At the ωB97M-V//r2SCAN+rVV10 level, the reaction O-H* + Ru(EtCp)2 → O-Ru(EtCp)* + EtCpH (Ru(EtCp)2 = bis(ethylcyclopentadienyl)ruthenium) at a full inhibitor layer of acetic acid (bound by AcOH + OH* → C2H3O2* + H2O; 3.4 per nm²), less one molecule per cell, on non-crystalline SiO2 with 4.1 surface OH groups per square nanometer (1.45 nm² of surface per supercell) (remark: not checked against measurements; one patch of a glass that a learned potential made; the slab has a lower form) shows a ΔE_TS (vs. separated reactants) of 1.41 eV, an activation energy E_a referenced to the adsorbed state of 2.27 eV, a reaction energy to the adsorbed products, relative to the separated reactants of 0.63 eV and an energy of the separated products relative to the separated reactants of 1.89 eV.